{"formula": "orthorhombic Mn2GaAl3B2", "sg": "Pmmn", "xc": "DFT (r2SCAN)", "net magnetization [μ_B/atom]": 0.00}
{"formula": "monoclinic Ca2Hg5Cd5O10(OH)2Cl2", "sg": "P2_1/m", "xc": "HSE06+D3", "net magnetization [μ_B/atom]": 0.00}
{"formula": "monoclinic Li4CaW3O12", "sg": "P2/c", "xc": "DFT-PBEsol", "enthalpy of formation [eV atom⁻¹]": -2.39}
{"formula": "(100)-oriented orthorhombic Zn3SbTe2 surface", "sg": "Cmc2_1", "xc": "DFT (r2SCAN)", "surface formation energy [J/m^2]": 0.32}
{"formula": "orthorhombic CuBS2", "sg": "Pna2_1", "xc": "r²SCAN+rVV10", "enthalpy of formation [eV atom⁻¹]": -0.46}
{"formula": "DyUO4", "sg": "Fd-3m", "xc": "DFT (r2SCAN)", "bulk modulus [GPa]": 204}
{"formula": "C54 TiGe2", "sg": "Fddd", "case": "(111) surface", "xc": "DFT-PBEsol", "workfunction [eV]": 4.41}
{"formula": "orthorhombic Bi2Pt2AuTe4", "sg": "Pbca", "xc": "r²SCAN+D4", "average volume per atom [Å³ per atom]": 25.5}
{"formula": "cubic perovskite SrNbO3", "xc": "DFT (r2SCAN)", "net magnetization [μ_B/atom]": 0.00}
{"formula": "monoclinic Rb3Cu3W2S7", "sg": "P2_1", "xc": "DFT (r2SCAN)", "enthalpy of formation [eV atom⁻¹]": -0.86}
{"formula": "Cu2Si3O7", "sg": "P21/m", "xc": "r²SCAN+U+rVV10", "Wulff-averaged surface energy [J/m^2]": 0.55, "relative area of the most exposed facet family in the Wulff construction [%]": 74, "equilibrium morphology flatness": 5.84, "Wulff shape elongation": 1.02, "sphericity of the Wulff shape": 0.58, "formation energy of a 5-nanometer particle [eV atom⁻¹]": -2.286}
{"formula": "rhombohedral KLaS2", "sg": "R-3m", "xc": "r²SCAN+rVV10", "enthalpy of formation [eV atom⁻¹]": -2.21}
{"formula": "(013)-oriented orthorhombic NbW3Mo2 surface", "sg": "Imma", "xc": "DFT (r2SCAN)", "workfunction [eV]": 4.07}
{"formula": "tetragonal AlTi2N3", "sg": "P4/nmm", "xc": "DFT (r2SCAN)", "volumetric mass density [g cm⁻³]": 4.99, "E_hull (compound itself excluded from the hull) [meV atom⁻¹]": 109, "crystal binding energy relative to isolated atoms [eV atom⁻¹]": 6.28, "N(E_F) [per eV per atom]": 0.32}
{"formula": "NiSb2O6", "sg": "P42/mnm", "case": "(101) surface", "xc": "r²SCAN+U", "surface formation energy [J/m^2]": 1.59}
{"formula": "triclinic Ag5V2O8", "sg": "P1", "xc": "DFT (r2SCAN)", "enthalpy of formation [eV atom⁻¹]": -1.29}